Computed values

Crystal & System & Method & Remark & E(+1/-1) − E$_{V}$, with E$_{V}$ of In$_{0.5}$Ga$_{0.5}$As [eV] \\
\hline
Ga dangling bond (backed by two As and one O) with added O near the interface of Al2O3 on cation-terminated In0.5Ga0.5As(001) & 0.4 Å below interface 1 on the In$_{0.5}$Ga$_{0.5}$As side, top Al$_{2}$O$_{3}$/cation-terminated In$_{0.5}$Ga$_{0.5}$As(001) interface & HSE & one site in one model; a lower structure may be missing; the passivant also bonds to other atoms; includes a wider rearrangement of the stack; this method missed its lab check & 0.44 \\